- Hg2MgS3 [Imm2], Gd substituting for Hg: HSE06 (remark: 4f levels left out) transition level ε(+/0) measured from the VBM 1.53 eV, transition level ε(+/0) measured down from the CBM 0.01 eV